Q: What does HSE06 + a hydrogenic model with r2SCAN's band mass give for interstitial Li in InAl3P4 (space group P-43m) (an ordered alloy) (remark: a lower state may be missing; the host's gap may be too narrow; this method missed its lab check)?
A: The E(+1/0) - E_VBM is 2.32 eV and the E_CBM - E(+1/0) is 0.08 eV.

Q: What does HISS give for a pair made of O at an interstitial site and a P dopant on a Si site (Oᵢ–P_Si) in β-Si₃N₄ (spin-polarized, total moment 0 μB at charge state +1 and 1 μB at charge state 0, not the lowest-energy structure but a metastable one at charge state 0) (remark: the pair isn't bound at some charges; this method missed its lab check)?
A: The E(+1/0) - E_VBM is 4.68 eV and the E_CBM - E(+1/0) is 1.95 eV.